Calculated properties

1. tolbachite (CuCl$_{2}$): rev-vdW-DF2 (remark: not checked against measurements; open d shells are described poorly without a U) harmonic free energy of formation at 200 °C (from solid Cu and Cl2 gas at 1 bar) -0.391 eV/atom, harmonic free energy of formation at 300 °C (from solid Cu and Cl2 gas at 1 bar) -0.343 eV/atom, harmonic free energy of formation at 400 °C (from solid Cu and Cl2 gas at 1 bar) -0.296 eV/atom
2. melt-quenched amorphous InGaZnO$_{4}$ (quench rate 3 K/ps), undefected: HSE06 on r2SCAN geometries (remark: such values missed their lab check; a learned potential made the glass) mean size of the quadrupole coupling C_Q of ⁶⁷Zn (highest of 7 quenched samples) 24.7 MHz, scatter (1σ) of the mean size of the quadrupole coupling C_Q of ⁶⁷Zn (over 7 quenched samples) 1.2 MHz, mean size of the quadrupole coupling C_Q of ⁷¹Ga (mean over 7 quenched samples) 16.5 MHz, mean size of the quadrupole coupling C_Q of ⁷¹Ga (lowest of 7 quenched samples) 15.2 MHz, mean size of the quadrupole coupling C_Q of ⁷¹Ga (highest of 7 quenched samples) 18.2 MHz, scatter (1σ) of the mean size of the quadrupole coupling C_Q of ⁷¹Ga (over 7 quenched samples) 1.0 MHz
3. α-quartz SiO$_{2}$, pair made of substitutional C on the Si site and the K interstitial, charge +1, C1 symmetry, local vibrational mode: the 3rd highest of 4, in a phonon gap: r²SCAN (remark: its lab check passed, but had no case like this; may depend on the cell's size and k-points) isotope shift of the harmonic wavenumber (¹³C in place of ¹²C at the defect's C) -5.2 cm-1
4. TiGe$_{2}$ (No. 70), shear displacement by [010] across the (101) plane, cut between planes with d = 1.03 Å, axes chosen so that c > a > b: r²SCAN (remark: not checked against measurements) unstable stacking fault energy (relaxed only along the normal) 2039 mJ/m², fraction of the slip at the energy's maximum (relaxed only along the normal) 0.5, greatest restoring stress (relaxed only along the normal) 20.48 GPa
5. capacitor at V = 0 (film: wurtzite AlN (0001), both electrodes: HfN (111) with N termination), 8 cation planes thick, rock-salt HfN strained to fit the film, abrupt single-domain model, at the interface that the polarization points away from: r2SCAN+rVV10 (remark: not checked against measurements) distance from the film's outermost cations to the electrode's first plane 2.05 Å, buckling of the electrode's first plane 0.00 Å, Bader charge of the nearer half of the electrode -1.77 e/nm², mean Bader charge of the film's outermost N -1.66 e, greatest height of the film's N beyond its outermost cations 0.54 Å
6. diffusion of the pair of substitutional As and a vacancy on Si sites along the Σ5 (310)[001] symmetric tilt grain boundary in diamond-cubic Si, charge 0: DD-PBE0 (remark: not checked against measurements) migration barrier (along [001]) 2.14 eV, migration barrier (along [1-30]) 2.14 eV, migration barrier in the easiest direction minus the bulk's 1.03 eV, migration barrier in the easiest direction minus the bulk's, plus the segregation energy 0.02 eV
7. CO on the unhydroxylated, clean rutile TiO$_{2}$(110) slab, molecular adsorption, coverage 0.87 nm⁻²: rev-vdW-DF2//r2SCAN+rVV10 (remark: depends on the slab's thickness) adsorption energy (negative if bound) -0.50 eV
8. clean m-ZrO$_{2}$(-111), reaction Zr* + Htfac(g) → Zr(tfac)* + H* (on O) (tfac = trifluoroacetylacetonate) at a top Zr atom (originally bonded to 6 O), 1.33 nm^2 surface supercell: rev-vdW-DF2//r2SCAN+rVV10 (remark: not checked against measurements) reaction energy of the ligand's uptake -2.34 eV
9. amorphous 1:1:4 indium-gallium-zinc oxide, O atom (neighbours Zn at 1.92 Å (which has 4 O), Zn at 1.95 Å (4 O), In at 2.15 Å (6 O); 2.3 Å from the defect) at an O vacancy (charge +2; the missing O was bonded to 2 In, 1 Ga and 1 Zn; nearest metals In at 1.9 Å, Zn at 2.0 Å, Ga at 2.4 Å, In at 2.6 Å and Zn at 3.2 Å), spectrum broadened by 1 eV, photon energies calibrated using the experimental ZnO peak: LAK with a full core hole on r2SCAN geometries (remark: such values missed their lab check; a learned potential made the glass) onset of the O K-edge absorption (where the cross-section reaches 0.25 Mb) 531.34 eV, centroid of the O K-edge absorption (over 528 to 548 eV) 538.26 eV, peak energy of the O K-edge absorption (1st of 3 peaks) 532.8 eV, peak energy of the O K-edge absorption (2nd of 3 peaks) 541.8 eV, peak energy of the O K-edge absorption (3rd of 3 peaks) 546.9 eV
10. clean (0001) surface of ruthenium, reaction RuO4 → RuO3* + O* at a full inhibitor layer of trimethoxy(propyl)silane (bound by Si(nPr)(OMe)3 → SiC6H15O3* + ½ H2; 1.9 per nm²), less one molecule per cell,, simulation cell cross-section 1.57 nm²: optB88-vdW//r2SCAN+rVV10 (remark: not checked against measurements; an unconfirmed saddle) transition-state energy (relative to the separated reactants) -5.07 eV, shift of the transition-state energy by the inhibitor (inhibited less uninhibited surface, each at its best site) -0.51 eV
11. a-SiCN:H with 21 at.% H (modeled as Si$_{46}$N$_{32}$C$_{26}$H$_{28}$), one N2 molecule: rev-vdW-DF2 on r2SCAN+rVV10 geometries (remark: not checked against measurements; the glass is a bond-switching model; for the intact gas, which may also react with the glass; may be too low, as a cell with no path isn't counted; in some cells the gas only turns or shifts at the saddle, or the gas is partly an ion, which semilocal DFT favours, or the top is approximate, as no saddle converged) barrier to permeation (highest point of the easiest path through the glass, relative to the free gas, median over 4 cells) 2.15 eV
12. free pair of neutral titanium and osmium atoms, spin-polarized (unrestricted), lowest state found: scalar-relativistic LDA (remark: unlike r2SCAN's) net number of unpaired spins (0.3 Å apart) 2, net number of unpaired spins (0.35 Å apart) 2